First-principles data

Formula & Case & Method & Remark & Arrhenius activation energy of molecular desorption (250 °C) [eV] & Log10 of the prefactor of molecular desorption in s⁻¹ (250 °C) & Log10 of the rate constant of molecular desorption in s⁻¹ (150 °C) & Log10 of the rate constant of molecular desorption in s⁻¹ (250 °C) & Log10 of the rate constant of molecular desorption in s⁻¹ (350 °C) \\
\hline
a-SiO$_2$ slab with 4.1 surface OH per nm² & dichlorobis(cyclopentadienyl)hafnium adsorbed on a full inhibitor layer of bis(dimethylamino)dimethylsilane (bound by SiMe2(NMe2)2 + H* → SiC4H12N* + C2H7N; 2.1 per nm²), 1.45 nm² periodic slab model & transition-state theory on r²SCAN+rVV10 & not checked against measurements; one patch of a glass that a learned potential made; the slab has a lower form; with estimated vibrations & 0.75 & 17.6 & 8.7 & 10.4 & 11.6 \\